Simulation summary

Crystal, Space group, Case, Method, Remark, Result, experiment
trigonal SnPtTe₄, P3̄m1, -, rVV10, -, density of states within about 0.2 eV of the Fermi level 0.526 states/eV per atom, -
cubic NiWMoAl, F4̄3m, -, DFT (r2SCAN), -, density of states within about 0.2 eV of the Fermi level 0.773 states/eV per atom; mean Fermi velocity 3.189 10⁵ m/s, -
hexagonal hafnium mononitride (HfN), P6₃/mmc, -, DFT (r2SCAN), -, density of states within about 0.2 eV of the Fermi level 0.328 states/eV per atom, -
tetragonal Mn₂PtNi₅, P4/mmm, uniaxially strained by -1% along [100], DFT-PBEsol, -, "density of states within about 0.2 eV of the Fermi level 1.079 states/eV per atom; spin polarisation near the Fermi level 13.19 %; largest spin moment on one atom 3.227 μB; energy relative to the unstrained cell 0.652 meV/atom; uniaxial stress, positive in tension -1.730 GPa", -
rock-salt titanium mononitride, -, -, DFT-PBEsol, -, density of states within about 0.2 eV of the Fermi level 0.405 states/eV per atom; mean Fermi velocity 7.285 10⁵ m/s; shear modulus (Hill average) 198.8 GPa; Young's modulus (Hill average) 489.7 GPa; elastic constant C11 644.5 GPa; elastic constant C12 134.2 GPa, "shear modulus 176.2 GPa, Young's modulus 345 GPa, C11 625 GPa (cubic), C12 165 GPa (cubic)"
rhombohedral SiSn, R3̄m, -, LDA (VWN), -, density of states within about 0.2 eV of the Fermi level 0.226 states/eV per atom; mean Fermi velocity 4.454 10⁵ m/s, -
monoclinic CuGe₄Se₂Te₃, Cm, -, LAK, -, density of states within about 0.2 eV of the Fermi level 0.338 states/eV per atom, -
orthorhombic CoPdB, Fmmm, constrained to the CoNiB lattice, DFT-PBEsol, -, density of states within about 0.2 eV of the Fermi level 0.611 states/eV per atom; spin polarisation near the Fermi level -8.89 %; largest spin moment on one atom 0.416 μB, -
TaNbS3Se, P3m1, "+1.6% biaxial strain in the (0001) plane, other dimensions held", optB88-vdW, -, density of states within about 0.2 eV of the Fermi level 0.876 states/eV per atom, -
PtWSe4, P3m1, -, GFN1-xTB (tight binding), -, density of states within about 0.2 eV of the Fermi level 0.401 states/eV per atom, -
cubic AuCu₂Pt, F4̄3m, -, rVV10, -, density of states within about 0.2 eV of the Fermi level 0.364 states/eV per atom; mean Fermi velocity 7.345 10⁵ m/s, -
trigonal Na₂F, P3̄m1, -, DFT (r2SCAN), -, density of states within about 0.2 eV of the Fermi level 0.141 states/eV per atom, -
Cu3Bi3Sn2, P4mm, -, DFT-PBE, -, density of states within about 0.2 eV of the Fermi level 0.476 states/eV per atom, -
ZrAl3-type Pd₃Tl, -, -, MS2, doubtful, density of states within about 0.2 eV of the Fermi level 0.370 states/eV per atom, -
MgPbCSe, R3m, -, PBEsol+D3(BJ), -, density of states within about 0.2 eV of the Fermi level 0.252 states/eV per atom; mean Fermi velocity 2.672 10⁵ m/s, -
trigonal GeSiCSn, P3m1, -, DFT-PBE, -, density of states within about 0.2 eV of the Fermi level 0.179 states/eV per atom, -
rhombohedral SnCdSe₂, R3̄m, constrained to the SnHgSe₂ lattice, DFT (r2SCAN), doubtful, density of states within about 0.2 eV of the Fermi level 0.045 states/eV per atom, -
tetragonal FeCoNi, I4mm, "biaxial ε_∥ = -1%, (100) plane", DFT-PBEsol, -, density of states within about 0.2 eV of the Fermi level 1.123 states/eV per atom; mean Fermi velocity 2.618 10⁵ m/s; spin polarisation near the Fermi level -66.78 %; largest spin moment on one atom 2.540 μB, -
TiZnGa2, P4/mmm, -, DFT (r2SCAN), -, density of states within about 0.2 eV of the Fermi level 0.271 states/eV per atom; mean Fermi velocity 7.001 10⁵ m/s, -
trigonal ScNb₂AsS₄, P3̄m1, -, DFT-PBE, doubtful, density of states within about 0.2 eV of the Fermi level 0.258 states/eV per atom, -
PdFe, P-6m2, on the lattice of CoFe, LAK, -, density of states within about 0.2 eV of the Fermi level 0.454 states/eV per atom; mean Fermi velocity 5.393 10⁵ m/s; spin polarisation near the Fermi level -62.28 %; largest spin moment on one atom 2.770 μB, "unstrained PdFe (CuAuI type, P4/mmm): ordered moment 2.85 μB (for Fe)"
orthorhombic Ti₂NbVN₄, Pmmm, "biaxial ε_∥ = -2%, (001) plane", DFT-PBEsol, -, "density of states within about 0.2 eV of the Fermi level 0.538 states/eV per atom; mean in-plane stress, positive in tension -12.45 GPa", -
tetragonal NiFe, P4mm, "-1.5% equibiaxial strain in (001), other strain components zero", DFT-PBEsol, -, density of states within about 0.2 eV of the Fermi level 0.738 states/eV per atom; spin polarisation near the Fermi level -40.59 %; largest spin moment on one atom 2.631 μB, "unstrained Fe0.5Ni0.5 (alloy, Fm-3m): ordered moment 2.6 μB (for Fe, neutron diffraction and magnetometry)"
hexagonal CuGa₂SiN₄, P6̄m2, -, DFT-PBE, -, density of states within about 0.2 eV of the Fermi level 0.166 states/eV per atom, -
tetragonal CaHgBiF, P4/nmm, constrained to the CaCdBiF lattice, DFT (LDA), -, density of states within about 0.2 eV of the Fermi level 0.201 states/eV per atom, -
C54 TiGe2, Fddd, +3.6% shear strain between [010] and [001], DFT-PBEsol, -, density of states within about 0.2 eV of the Fermi level 0.357 states/eV per atom; energy relative to the unstrained cell 4.002 meV/atom; shear stress 2.299 GPa, -
TiTaC2, R3m, -, DFT (LDA), -, density of states within about 0.2 eV of the Fermi level 0.356 states/eV per atom; mean Fermi velocity 4.938 10⁵ m/s, -
hexagonal tantalum mononitride (TaN), P6₃/mmc, -, DFT-PBEsol, -, density of states within about 0.2 eV of the Fermi level 0.251 states/eV per atom, -
monoclinic Pd₂SiGe, P2₁, uniaxially strained by -3% along [010], DFT-PBE, -, "density of states within about 0.2 eV of the Fermi level 0.295 states/eV per atom; energy relative to the unstrained cell 6.036 meV/atom; uniaxial stress, positive in tension -4.267 GPa", -
GaAlNSb, P3m1, on the lattice of InAlNSb, DFT-PBE, -, density of states within about 0.2 eV of the Fermi level 0.325 states/eV per atom, -
CuS2, Pnnm, +0.5% uniaxial strain along [100], revPBE, -, "density of states within about 0.2 eV of the Fermi level 0.468 states/eV per atom; energy relative to the unstrained cell 0.117 meV/atom; uniaxial stress, positive in tension 0.430 GPa", -
tetragonal Mo₄O₅, I4/m, constrained to the Ti₄O₅ lattice, DFT (LDA), -, density of states within about 0.2 eV of the Fermi level 0.433 states/eV per atom, -